ordered Ge0.5Si5.5C (R3m)
functional: HSE
theoretical band gap: 0.00 eV

cesium ytterbium chloride (Cs2YbCl4) (I4/mmm)
functional: r²SCAN50
theoretical band gap: 6.92 eV

argyrodite BrLi6O5P, with the lattice vectors of Li6PO5Cl
functional: DSH
theoretical band gap: 9.28 eV

LaCuSi (P-6m2)
functional: HSE
theoretical band gap: 0.00 eV